DFT results

According to LDA, ordered In0.5Ga0.25Al0.25P0.75Sb0.25 (Cm, no. 8) ((001) biaxial strain, ε = -2%) (remark: doubtful: the gap is so narrow that the bands may be crossed or inverted) has a calculated energy band gap of 0.13 eV.